Computed values

1. amorphous InGaZnO₄, O atom (bonded to 1 In, 1 Ga and 2 Zn; 2.92 Å from the defect) at an O vacancy (charge 0; the missing O was bonded to 3 In and 1 Zn; nearest metals In at 1.5 Å, In at 2.0 Å, In at 2.4 Å, Zn at 2.5 Å and Zn at 3.1 Å): DFT-r2SCAN (remark: not checked against measurements; a learned potential made the glass; with the core hole its sign may differ) initial-state contribution to the O 1s binding energy shift from the average over O atoms in the defect-free film 0.44 eV, initial-state ΔBE(O 1s) vs. the same atom without the defect 0.23 eV